{"formula": "amorphous phase of In-Ga-Zn-O with 5:1:6 cation stoichiometry", "case": "Zn atom (neighbours O at 1.91, 1.96, 1.98, 2.10 and 2.27 Å; nearest metal Zn at 2.83 Å; 2.67 Å from the defect) at interstitial H (charge +1; as a hydroxyl; nearest metals In at 2.6 Å, In at 2.6 Å, Zn at 2.7 Å, Zn at 2.7 Å and In at 3.0 Å)", "xc": "DFT-r2SCAN", "remark": "such values missed their lab check; a learned potential made the glass", "quadrupole coupling C_Q of ⁶⁷Zn [MHz]": 16.1, "field-gradient asymmetry η": 0.35}